Computed values

DFT (PBEsol) run on Hf2TiN2 [R-3m], +1.12% shear strain between [0001] and [1-100] (remark: without LO-TO splitting) finished: ω_max(Γ) = 515 1/cm
EAM (force field) run on CoPtCu [Imm2] (remark: without LO-TO splitting) finished: ω_max(Γ) = 252 1/cm
SG4 run on BaMg2Cu2 [I4/mmm], +1.5% uniaxial strain along [001] (remark: without LO-TO splitting) finished: ω_max(Γ) = 254 1/cm
MACE-MPA-0 (machine-learned potential) run on Ta2CrIr [P4/mmm], external pressure of 8 GPa (remark: without LO-TO splitting) finished: ω_max(Γ) = 209 1/cm